Computed values

Q: What does PET-OMat-S (machine-learned potential) give for a neutral I monovacancy (next to 2 I and 1 Sr) in triclinic I4 Sr1 in P-1, #2 (30-atom supercell, Sr-rich conditions)?
A: The ΔE_f is -0.55 eV.

Q: What does HSE give for the trigonal Cu1 I1 O6 Sr1(11-20) surface in P312, #149 (10.3 Å thick layer) (remark: doubtful: it includes the strain energy of another functional's geometry)?
A: The specific surface energy is 0.94 J/m².

Task: estimate the HSE result for the (11-20) surface of Ga4NP2As in P3m1 (7.4 Å film).
Answer: conduction band minimum below the vacuum level 3.76 eV

Task: estimate the HISS result for a (010)-cut slab of B1 Br1 Mg2 N2 (~10 Å thick, outermost B replaced by Al).
Answer: E_vac − E_VBM 6.08 eV